DFT results

Rb<sub>2</sub>Si<sub>3</sub>O<sub>7</sub> in R-3m, rhombohedral was studied in r²SCAN, where its density equals 4.17 g cm⁻³, its signed distance to the hull of all other phases (positive above) equals 96 meV per atom and its atomization energy per atom equals 5.64 eV/atom.

Within HSE, diantimony pentoxide in P2<sub>1</sub>/c, monoclinic is found to have a net magnetization of 0.00 μ_B/atom.